Pb3O4 in P21/c, on the lattice of Sn3O4; DFT-HSE06; calculated minimum direct band gap: 2.932 eV
ordered Sn0.5Si0.5O2 in Cmmm, No. 65, +3% equibiaxial strain in (010); DFT-HSE06; calculated minimum direct band gap: 3.303 eV